HBr on a fluorinated monoclinic ZrO₂(001) slab with 7.5 F in bridging sites per nm², molecular adsorption, coverage 0.93 nm⁻²
functional: r²SCAN+rVV10
remark: at best metastable, as a reacted form is lower in r2SCAN+rVV10
deformation energy of the surface: 0.07 eV
adsorbate distortion energy: 0.00 eV
interaction energy of the deformed adsorbate and surface: -0.65 eV
non-local dispersion part of the adsorption energy: -0.18 eV
change in vibrational zero-point energy (ZPE) due to adsorption: 0.04 eV
highest harmonic wavenumber of the adsorbate: 2549 cm^-1

N₂H₄ on clean Cu(100), molecular adsorption, coverage 0.99 nm⁻²
functional: r²SCAN+rVV10
deformation energy of the surface: 0.11 eV
adsorbate distortion energy: 0.11 eV
interaction energy of the deformed adsorbate and surface: -1.45 eV
non-local dispersion part of the adsorption energy: -0.26 eV
change in vibrational zero-point energy (ZPE) due to adsorption: 0.07 eV
highest harmonic wavenumber of the adsorbate: 3466 cm^-1

H₂ on the unhydroxylated, clean rutile SnO₂(110) slab, molecular adsorption, coverage 0.78 nm⁻²
functional: r²SCAN+rVV10
remark: at best metastable, as a reacted form is lower in r2SCAN+rVV10
deformation energy of the surface: 0.01 eV
adsorbate distortion energy: 0.00 eV
interaction energy of the deformed adsorbate and surface: -0.25 eV
non-local dispersion part of the adsorption energy: -0.06 eV
change in vibrational zero-point energy (ZPE) due to adsorption: 0.09 eV
highest harmonic wavenumber of the adsorbate: 4218 cm^-1

Mo(CO)₆ on 4H-polytype SiC(0001) whose top Si atoms each carry one H, molecular adsorption, coverage 1.02 nm⁻²
functional: r²SCAN+rVV10
deformation energy of the surface: 0.00 eV
adsorbate distortion energy: 0.00 eV
interaction energy of the deformed adsorbate and surface: -0.28 eV
non-local dispersion part of the adsorption energy: -0.27 eV